Calculated properties

Task: estimate the transition-state theory on r2SCAN+rVV10 (no better than guessing on published processes) result for the initial uptake of tricarbonyl(trimethylenemethane)ruthenium after the inhibitor (dimethylamino)trimethylsilane (100 Pa; a full layer wherever it stays) on bare Ru(0001) versus α-cristobalite SiO2(101) with 4.9 Cl per nm² (under 10 Pa of precursor) (remark: this method missed its lab check on sticking probabilities; first steps on ideal surfaces, not a film's selectivity; this approach missed its lab check on selectivity; uptake on Ru(0001) is rough).
Answer: log10 of the uptake rate on Ru(0001) over that on chlorinated cristobalite (150 °C) 5.9, log10 of the uptake rate on Ru(0001) over that on chlorinated cristobalite (250 °C) 4.3 and log10 of the uptake rate on Ru(0001) over that on chlorinated cristobalite (350 °C) 3.2